Crystal, System, Functional, Remark, Surface work function [eV]
clean TiN (100) facet, "full inhibitor layer of aniline (bound by aniline → C6H6N* + ½ H2), grafting density 4.5 molecules/nm², 1.78 nm² simulation cell", r2SCAN+rVV10, its electronic state is in doubt, 3.67